Computed values

r2SCAN ΔSCF on r2SCAN+rVV10 geometries run on F/a-HfO2 at 6.7 F atoms nm⁻², surface Hf atom (bonded to 6 O, and to Cl of the adsorbate; 3.9 Å below the adsorbate-free surface's top heavy atom) beside intact adsorbed ZrCl4, adsorption density 0.84 nm⁻² (remark: its lab check passed, but had no case like this; one small patch, and a learned potential made the glass; the surface is metastable, as it has a lower form; a bond of the surface opens; less sure for a transition metal in a compound) finished: Hf 4f7/2 binding energy shift relative to the substrate peak = 0.56 eV, Hf 4f7/2 BE shift from the substrate line (initial-state part only) = 0.63 eV, final-state term of ΔEB(Hf 4f7/2) relative to the substrate peak = -0.07 eV
HSE06 run on HfZrO4 (Pc), F on O's site next to Sr on Hf's site, polar orthorhombic phase, Hf and Zr in alternate (001) planes, charge 0, spin 1/2, on the O site with 2 Hf and 1 Zr at a mean 2.11 Å, about C1 symmetry, nucleus: O with 2 Hf at 2.12 to 2.19 Å, 1 O at 2.26 Å and 1 Zr at 2.26 Å, with the most spin (remark: this charge is never the stable one; the defect's images may have set the spin's place) finished: ¹⁷O A-tensor eigenvalue of smallest magnitude = 21.1 MHz, ¹⁷O A-tensor eigenvalue of intermediate magnitude = 22.5 MHz, ¹⁷O principal hyperfine coupling constant (largest in magnitude) = -224 MHz, core-polarisation term of the isotropic ¹⁷O HFCC = 70.5 MHz
r2SCAN on r2SCAN+rVV10 geometries run on clean Al(111), Cl atom (bonded to Al of the surface; one of 2 alike) of the adsorbed product of the step SiH2Cl* → SiH2* + Cl* (earlier: SiH2Cl2 dissociates at its bond to Cl), adsorption density 0.91 nm⁻² (remark: the product may have lower forms) finished: Q_Bader of Cl (ground state) = -0.82 e, Bader charge on core-ionised Cl, counting the hole's positive charge = -0.10 e, adsorbate Bader electron gain in the core-hole state (overstates charge transfer) = 0.42, difference between the highest and lowest initial-state Cl 2p3/2 shifts of like atoms = 0.12 eV
PBEsol on HSE06 geometries run on quartz (silicon(IV) oxide) (P3221), pair made of a P substitutional on Si and a Ga substitutional on Si (P_Si–Ga_Si), charge +1, spin 1/2, about C1 symmetry, nucleus: Ga with 4 O at 1.75 to 1.92 Å, part of the defect, 1.92 Å from the atom with the most spin (remark: HSE06, which gave the structure, may spread the hole too far; the isotropic part lacks core polarization) finished: ⁶⁹Ga isotropic hyperfine coupling = -70.6 MHz, anisotropic part (A∥ − a_iso)/2 of the ⁶⁹Ga hyperfine interaction = 2.17 MHz
DD-PBE0 run on fluorine incorporated in place of oxygen in an amorphous oxide of In, Ga and Zn in the atomic ratio 1:1:2, on a threefold-coordinated O site with Zn (1.92, 1.95 Å) and In (2.11 Å) neighbors in the pristine host (remark: a learned potential made the glass; not checked against measurements; one site in one model) finished: Fermi level, counted upwards from the conduction band minimum, at which the ion takes two electrons and parts into a neutral O vacancy and a distant ion (charge +1) = -0.26 eV
r2SCAN run on amorphous InZnO_x (In/Zn = 5/1), O atom (bonded to 4 In; 3.38 Å from the defect) (the lower in shift of 2 such) at interstitial H (charge +1; as a hydroxyl; nearest metals Zn at 2.4 Å, In at 2.6 Å, In at 2.7 Å, In at 3.0 Å and In at 3.1 Å) (remark: not checked against measurements; a learned potential made the glass; without the cell's charged background, about 0.2 eV higher per unit of positive charge; with the core hole its sign may differ) finished: initial-state O 1s core-level binding energy shift relative to the O average in the defect-free film = 0.14 eV, initial-state oxygen 1s core-electron binding energy minus that of the same atom without the defect = 0.06 eV
LDA run on tetragonal P42/nmc HfO2 with Al and V substituting 9.38% and 9.38% of the cations, respectively, 0 GPa, Hf26Al3V3O64 quasirandom supercell, single configuration (remark: the same calculation in r2SCAN+rVV10 missed its lab check; the tetragonal cell is distorted, and is tetragonal only on average) finished: tr(ε^S)/3 (static, relative) = 27.9, lowest eigenvalue of the clamped static dielectric tensor = 18.7, intermediate principal clamped static permittivity ε^S = 26.8, maximum principal static dielectric constant, strain-clamped = 38.1
r2SCAN with half a core hole run on a-InGaZnO (In:Ga:Zn = 1:3:6), O atom (neighbours Ga at 1.84 Å (which has 4 O), Zn at 1.96 Å (4 O), In at 2.16 Å (5 O)), melt-quench model no. 7, without defects, 1 eV smearing, energy calibration from the experimental ZnO peak position (remark: not checked against measurements; a learned potential made the glass) finished: O K-edge absorption intensity at the top of peak 1 of 2 (as a cross section) = 0.97 Mb, σ_abs at O K-edge peak 2 of 2 = 1.19 Mb